DFT results

Ga3In2P4Sb (space group R3m), +1.6% biaxial strain in the (0001) plane, other dimensions held
functional: r²SCAN
remark: without LO-TO splitting
highest phonon wavenumber at q = 0 (without LO–TO splitting): 357 cm^-1

Sr3As2O8 (space group R-3m)
functional: GGA-PBEsol
mean electronic dielectric constant ε_∞: 3.439
mean long-wavelength refractive index: 1.855
birefringence (n_e − n_o): 0.018

LaY2NO2 (space group P-3m1)
functional: GGA-PBEsol
elastic modulus C44: 115.8 GPa
ħω_p (directional average): 4.139 eV
in-plane Drude plasma frequency: 4.204 eV
ω_p ∥ c: 4.005 eV
⟨ρλ⟩ (orientational average): 19.32 10⁻¹⁶ Ω m²
ab-plane ρ × λ: 18.43 10⁻¹⁶ Ω m²

RhMgKCl6 (space group P312)
functional: r²SCAN
remark: without LO-TO splitting
highest phonon wavenumber at q = 0 (without LO–TO splitting): 334 cm^-1

Ga3BP4 (space group P-4m2)
functional: r2SCAN+D3(BJ)
average volume per atom: 17.7 Å³/atom

ZnCd4S5 (space group I-4m2)
functional: HSE
density: 4.615 g cm⁻³
average nearest-neighbor distance: 2.495 Å
cell parameter a: 4.083 Å
lattice parameter c: 29.16 Å
⟨d_NN⟩ (Zn site, 4-fold coordination): 2.390 Å

HgTa8 (space group I4/mmm)
functional: PET-MAD-S 1.6 (machine-learned potential)
remark: without LO-TO splitting
highest phonon wavenumber at q = 0 (without LO–TO splitting): 174 cm^-1

SnAg2BaS2Se2 (space group C2), -2% biaxial strain in the (001) plane
functional: HSE
calculated band gap: 1.08 eV

YLa2O3 (space group C2/m)
functional: HSE12
average DOS within approximately ±0.4 eV of the Fermi level: 0.330 states/eV per atom

FeZr2Ge (space group P21/m)
functional: HSE
remark: doubtful: it relaxed to a cell whose proportions differ from the given one's by over 8%
lowest zone-centre optic mode frequency (negative when imaginary): 89.43 cm^-1

Ag3Pt5 (space group R-3m)
functional: r2SCAN+D3(BJ)
calculated band gap: 0.00 eV

Ni2Ir2GeSi (space group P4mm)
functional: GGA-PBEsol
remark: without LO-TO splitting
highest phonon wavenumber at q = 0 (without LO–TO splitting): 437 cm^-1

Co3Ni (space group P-6m2)
functional: SOGGA11
average DOS within approximately ±0.4 eV of the Fermi level: 1.210 states/eV per atom
spin polarisation of the electronic states near the Fermi level: -61.71 %
highest spin moment of any atom: 1.651 μB

Zn3BeSe4 (space group Pm)
functional: HSE06+BSE
real part of the complex refractive index at 589 nm with excitonic effects: 2.790

V3B2 (space group P4/mbm)
functional: WC
average DOS within approximately ±0.2 eV of the Fermi level: 0.365 states/eV per atom

Zr4YO9 (space group P1), at 5 GPa
functional: vdW-DF-C09
calculated band gap: 0.00 eV